{"compound": "Ba3B6O11F2", "space_group": "P21", "method": "r2SCAN meta-GGA", "me* (18° from [001]) [mₑ]": 0.62, "me*[010] [mₑ]": 0.75, "conduction-band effective mass 18° off the bc-plane normal [mₑ]": 0.80}
{"compound": "monoclinic Zr₂Au", "space_group": "C2/m", "method": "r2SCAN meta-GGA", "Zr 4d electron count per atom (filled states)": 3.1, "EF-referenced center of mass of the occupied Zr 4d partial DOS [eV]": -1.56, "Au 5d electron count per atom (filled states)": 9.5, "EF-referenced center of mass of the occupied Au 5d partial DOS [eV]": -5.21}
{"compound": "tetragonal Ca₄Cd₃In", "space_group": "I4/mmm", "method": "r2SCAN meta-GGA", "⟨V_Bader⟩(Ca) [Å^3]": 15.8, "⟨V_Bader⟩(Cd) [Å^3]": 38.9, "⟨V_Bader⟩(In) [Å^3]": 43.3}
{"compound": "cubic KAg₃HfS₄", "space_group": "P4̄3m", "method": "r²SCAN+rVV10", "density of states effective mass for electrons [mₑ]": 0.34, "NC (300 K) [per cm³]": 5e+18, "energy offset of the second conduction band from the first [eV]": 1.27, "mh* [mₑ]": 0.90, "density of states effective mass of holes [mₑ]": 2.2, "NV (300 K) [per cm³]": 8.1e+19}
{"compound": "orthorhombic KBi₂CuS₄", "space_group": "Cmc2₁", "method": "r²SCAN shifted to the HSE06 gap", "n (E ∥ a, λ = 589 nm)": 3.62, "refractive index nb at 589 nm": 3.45, "index of refraction for c-polarized light (589 nm)": 3.70}
{"compound": "tetragonal PbAcO₂Br", "space_group": "I4mm", "method": "r²SCAN+rVV10", "band-gap shift per unit pressure [meV/GPa]": -27.7, "computed band gap volume deformation potential [eV]": 0.86, "computed slope of the minimum direct gap vs. ln(V/V0) [eV]": -0.97, "B [GPa]": 31.0}
{"compound": "CaPdIn2", "space_group": "Cmcm", "method": "r2SCAN meta-GGA", "N_3d(EF) of Ca in states/(eV·Ca atom)": 0.28, "N_4d(EF) of Pd in states/(eV·Pd atom)": 0.15, "N_5s(EF) of In in states/(eV·In atom)": 0.059, "N_5p(EF) of In in states/(eV·In atom)": 0.44}
{"compound": "Al4Si", "space_group": "I4/m", "method": "r2SCAN meta-GGA", "absorptive part of the interband relative permittivity at 0.5 eV": 197, "absorptive part of the interband relative permittivity at 0.75 eV": 127, "absorptive part of the interband relative permittivity at 1 eV": 53, "absorptive part of the interband relative permittivity at 1.25 eV": 32, "absorptive part of the interband relative permittivity at 1.5 eV": 29, "absorptive part of the interband relative permittivity at 2 eV": 31}
{"compound": "vacancy-ordered double perovskite Rb₂ZrCl₆", "space_group": "Fm3̄m", "method": "r²SCAN+rVV10", "density of states effective mass for electrons [mₑ]": 9.7, "NC (300 K) [per cm³]": 7.6e+20, "energy offset of the second conduction band from the first [eV]": 0.00, "mh* [mₑ]": 2.0, "density of states effective mass of holes [mₑ]": 7.7, "NV (300 K) [per cm³]": 5.4e+20}
{"compound": "orthorhombic CaLaCuSeS₂", "space_group": "Cmcm", "method": "r2SCAN meta-GGA", "Vzz(Se) [×10²¹ V/m²]": -9.39, "asymmetry parameter η of the Se EFG tensor": 0.81, "Vzz(S) [×10²¹ V/m²]": 4.64, "asymmetry parameter η of the S EFG tensor": 0.02, "magnitude of the S quadrupole coupling constant [MHz]": 7.78, "frequency of the uppermost S NQR line [MHz]": 3.89}
{"compound": "orthorhombic SrCrPa₂O₈", "space_group": "Cmmm", "method": "r2SCAN meta-GGA", "density of states effective mass for electrons [mₑ]": 8.3, "NC (300 K) [per cm³]": 6e+20, "energy of the next same-spin conduction band above the lowest conduction band [eV]": 1.31, "mh* [mₑ]": 8.9, "density of states effective mass of holes [mₑ]": 10, "NV (300 K) [per cm³]": 7.9e+20}
{"compound": "monoclinic La₈NiAg₂", "space_group": "C2/m", "method": "r2SCAN meta-GGA", "unscreened intraband plasma energy [eV]": 2.28, "minimum Drude plasma frequency over polarization directions [eV]": 2.00, "energy of the lowest plasmon mode [eV]": 11.06, "plasmonic quality factor −ε1/ε2 at 633 nm": 0.51, "solar energy absorption of an opaque layer [%]": 33, "daylight transmittance of a 10 nm film [%]": 22}
{"compound": "Sc2Pd3Au2", "space_group": "C2/m", "method": "r2SCAN meta-GGA", "ε′(633 nm)": 4.2, "absorptive part ε2 of the complex permittivity for 633 nm light": 16}
{"compound": "Mg3NiIn", "space_group": "Pmma", "method": "r2SCAN meta-GGA", "Ni 3d electron count per atom (filled states)": 9.2, "EF-referenced center of mass of the occupied Ni 3d partial DOS [eV]": -1.61, "In 5s electron count per atom (filled states)": 1.5, "EF-referenced center of mass of the occupied In 5s partial DOS [eV]": -5.75, "In 5p electron count per atom (filled states)": 3.2, "EF-referenced center of mass of the occupied In 5p partial DOS [eV]": -2.95}
{"compound": "monoclinic LaWO₄F", "space_group": "C2/m", "method": "r2SCAN meta-GGA", "F 2p electron count per atom (filled states)": 5.5, "F 2p-band center vs. VBM (occupied states) [eV]": -1.76, "O 2p electron count per atom (filled states)": 4.7, "O 2p-band center vs. VBM (occupied states) [eV]": -1.73}
{"compound": "monoclinic TlMnInCl₄", "space_group": "P2₁/m", "method": "r²SCAN+U+rVV10", "total magnetic moment per atom [μB per atom]": 0.00}